| Formula | Symmetry | Functional | Compression modulus [GPa] |
|---|---|---|---|
| SnRu2Y5 | I4/mcm | r2SCAN | 64 |
| HgPbSrO2Cl2 | Cm | r2SCAN | 43 |
| GaCsH2 | Pnma | r2SCAN | 16 |
| Al5Pt4La2 | Fmmm | r2SCAN | 124 |
| HfMnP | Pnma | r2SCAN | 177 |
| Mg8LaSr3 | R3m | r2SCAN | 30 |
| C9H9NO3S | P-1 | r2SCAN+rVV10 | 14 |
| CuMnZr2 | P4/mmm | r2SCAN | 101 |